First-principles data

[optB88-vdW//r²SCAN+rVV10] amorphous SiO2 with 4.1 OH per nm², dichlorobis(cyclopentadienyl)hafnium adsorbed on a full inhibitor layer of (dimethylamino)trimethylsilane (bound by SiMe3(NMe2) + H* → SiC3H9* + C2H7N; 2.8 per nm²), 1.45 nm² cell (remark: not checked against measurements; one patch of a glass that a learned potential made; the slab has a lower form): E_ads of the molecule (negative = bound) = -0.85 eV
[optB88-vdW//rev-vdW-DF2] CCH2CH2CH(O)CHC adsorbed on W(110) (remark: the same calculation in rev-vdW-DF2 missed its lab check): formation energy w.r.t. CH4(g) + H2O(g) + H2(g) = 3.08 eV
[TASK on r²SCAN geometries] Al-doped Si3Ge (P-4m2, 1.5×10²¹ cm⁻³, 4.17% of Si sites substituted), ordered alloy, periodic array of neutral dopants, site beside 2 Si and 2 Ge, at the undoped r2SCAN lattice, site symmetry mm2, no spin-orbit coupling (remark: the same calculation in HSE06 missed its lab check; another form is close in energy, and other methods may prefer it): calculated bandgap shift of the undoped host with the same number of holes and a uniform compensating background = 0.034 eV, conductivity effective mass of the undoped host with an equal hole concentration in jellium = 0.345 m_0, unscreened plasma energy of the undoped host at the same hole concentration with a jellium background = 2.45 eV
[r²SCAN+rVV10] (111) surface of silicon with one F atop every top-layer Si atom, etch step (*Si)3Si• + CH3F(g) → (*Si)3SiF + CH3(g) (the dangling bond taking F from CH3F), surface unit cell of 1.15 nm² (remark: not checked against measurements): E_ads before reaction (negative = bound) = -0.29 eV, reaction energy from the separated reactants to the separated products = -0.96 eV, energy of the adsorbed products relative to the separated reactants, before desorption = -1.07 eV, desorption energy of the gaseous reaction product = 0.11 eV
[r²SCAN] polar orthorhombic ZrO2 (space group 29) with cation-site Al at 6.25% and compensating O vacancies on 1.56% of the O sublattice, biaxially strained (-3%) (001) film, one Zr30Al2O63 special quasi-random supercell, monodomain state, direction 1 the long axis and direction 3 the polar axis, with P measured from fluorite (remark: not checked against measurements): e31 = -0.37 C m⁻², e32 = -1.89 C m⁻², e15 = -0.02 C m⁻², e24 = 1.08 C m⁻²
[ωB97M-V//PBE0-D3(BJ)] gas-phase reaction Al(N(CH3)2)2(iPr-amd) → Al(CH3CH(CH2)NC(CH3)NCH(CH3)CH3)(N(CH3)2) + HN(CH3)2, iPr-amd: N,N'-diisopropylacetamidinate (remark: not checked against measurements): enthalpy change for the reaction at 298 K = 212.2 kJ mol⁻¹
[r²SCAN on r²SCAN+rVV10 geometries] bare, unpassivated amorphous InGaZnO4, F atom (bonded to W; one of 4 alike) of intact adsorbed WF6, coverage 0.86 × 10¹⁴ cm⁻² (remark: one small patch, and a learned potential made the glass; partly dissociated, with a bond stretched by over 18%; a bond of the surface opens): Bader charge on F in the ground state = -0.56 e, range of initial-state F 1s core-level shifts among like atoms (max − min) = 0.50 eV
[ωB97M-V/SMD//B3LYP-D4] the aqueous cleavage of the Si-C bond of SiF3-CH3 (a cluster model of a low-k organosilicate) by water, 3 further explicit waters, in pure water, associative path (remark: this method missed its lab check): E_elec(RC) rel. to isolated reactants = -15.2 kJ mol⁻¹, electronic energy of the first transition state (Si-O bond formation) relative to the separated reactants = -13.3 kJ mol⁻¹, electronic energy of INT (adduct) relative to infinitely separated reactants = -18.3 kJ mol⁻¹, E_elec of transition state TS2 (Si–C cleavage with 2-fold H transfer) relative to the sum of the isolated reactant energies = 108.2 kJ mol⁻¹, electronic energy of the product complex relative to the isolated reactants = -101.0 kJ mol⁻¹